First-principles data

ordered Hf0.25Zr0.75N (P-3m1, no. 164), spin-orbit: if heavy by the Boltzmann equation for a metal (on r²SCAN's electron-phonon coupling, with PBEsol's spin-orbit correction) → phonon-limited resistivity at 300 K 31.96 μΩ cm, phonon-limited resistivity at 300 K along the best direction in r2SCAN, with any correction for spin-orbit coupling 19.22 μΩ cm, ratio of the highest to the lowest resistivity by direction in r2SCAN, with any correction for spin-orbit coupling 2.49, mean free path of electrons at 300 K in r2SCAN, with any correction for spin-orbit coupling 21.4 nm, Drude lifetime of the electrons at 300 K in r2SCAN, with any correction for spin-orbit coupling 37.3 fs, resistivity at 300 K of a square wire 8 nm wide in r2SCAN, with any correction for spin-orbit coupling 43.2 μΩ cm